Simulation summary

compound & symmetry & case & method & remark & V/N [A^3/atom] \\
\hline
Sr$_{2}$CuIn$_{3}$ & Cm, no. 8 & - & PBEsol & - & 26.5 \\
AgCo$_{2}$BO$_{4}$ & I$\bar{4}$2m, no. 121 & - & PBEsol & not the ground state & 10.1 \\
HgMg$_{4}$SSe$_{4}$ & R3m, no. 160 & - & PET-OMAD-S (machine-learned potential) & - & 25.9 \\
Nb$_{5}$Re & P4/mmm, no. 123 & - & PBEsol & - & 16.9 \\
ordered Sn$_{0.25}$Si$_{0.25}$Ge$_{0.5}$ & P$\bar{4}$m2, no. 115 & -1.5% isotropic strain within the (001) plane & GFN1-xTB (tight binding) & - & 25.0 \\
TlGa3Al2As6 & P3m1 & - & PBEsol & - & 23.9 \\
CaMg$_{2}$La & Fm$\bar{3}$m, no. 225 & - & PBEsol & - & 30.1 \\
Cd$_{5}$S$_{3}$SeTe & R3m, no. 160 & - & r²SCAN & - & 27.9 \\
ZnAlAsO & Pca2$_{1}$, no. 29 & - & MACE-MPA-0+D3(BJ) (machine-learned potential) & - & 16.3 \\
Pd$_{3}$NaAg$_{2}$O$_{6}$ & P2/m, no. 10 & - & r²SCAN & - & 13.4 \\
CoC$_{2}$N$_{2}$SeS & Cm, no. 8 & - & r2SCAN+rVV10 & - & 16.9 \\
Sr$_{2}$MgAlIn$_{2}$ & P1, no. 1 & - & HISS & - & 28.9 \\